Calculations on Pd_i in monoclinic ordered In0.125Al0.875N (#8) (ordered phase of the alloy) with r2SCAN meta-GGA (remark: the spin is unsure; a lower state may be missing) yield a m_loc(Pd), q = +2, PAW-sphere projection of 0.91 Bohr magnetons and a m_loc(Pd), q = +1, PAW-sphere projection of 0.48 Bohr magnetons.